First-principles data

transition-state theory on r²SCAN+rVV10 predicts that the reaction O-H* + GeH4 → O-GeH3* + H2 on amorphous SiO2 with 4.1 OH per nm² (1.45 nm² cell, gas at 10 Pa) (remark: this method missed its lab check on sticking probabilities; one patch of a glass that a learned potential made; the adsorbed and transition states count from slightly different forms of the surface; the slab has a lower form) has an activation energy for reaction out of the adsorbed state from the Arrhenius equation at 250 °C of 1.65 eV, a log10 of the pre-exponential factor for the reaction from the adsorbed state in s⁻¹ at 250 °C of 11.3 and a log10(k/s⁻¹) from the adsorbed state at 250 °C of -4.7.